First-principles data

With HSE06+BSE, we obtain for a two-dimensional crystal of AlSCl (P3m1, No. 156) (1-layer) a lowest direct exciton binding energy of 1.268 eV and a lowest dipole-allowed exciton energy of 3.729 eV.
Calculations on a sheet of GaSeF (Pnnm) (1 layer) with G0W0+BSE yield a lowest direct exciton binding energy of 1.071 eV and a lowest dipole-allowed exciton energy of 4.545 eV.
Calculations on TlInZrBr₆ (thallium indium zirconium bromide) (R3, No. 146) with HSE06+BSE yield a lowest direct exciton binding energy of 0.769 eV and a lowest dipole-allowed exciton energy of 2.563 eV.
With G0W0+BSE, we obtain for macedonite (TiPbO₃) a lowest direct exciton binding energy of 0.510 eV, a reflectance at 589 nm of 16.54 % and a n(589 nm) of 2.371. Experimentally, it has a refractive index of 2.668 (ceramic, at 633 nm).